Simulation summary

formula	case	theory	remark	core-level Si 2p binding-energy shift (relative to the same atom without the defect) [eV]	initial-state part of the Si 2p shift (relative to the same atom without the defect) [eV]	final-state (screening) part of the Si 2p shift (relative to the same atom without the defect) [eV]
SiO2-covered Si(001) (model #3)	Si atom (bonded to 1 P at 2.30 Å and 3 Si at 2.36 to 2.41 Å; bonded to the added P; 2.1 Å into the Si from the interface) at a Si dangling bond (backed by three Si, a centre of the Pb family) with P in place of the Si (charge 0; 0.8 Å into the Si from the interface) in a stack	PBEsol ΔSCF on HSE06 geometries	atoms' shifts narrowly missed their lab check; one small model of the interface; the frozen core made Si's shifts 12% too large in test molecules	0.32	0.33	-0.01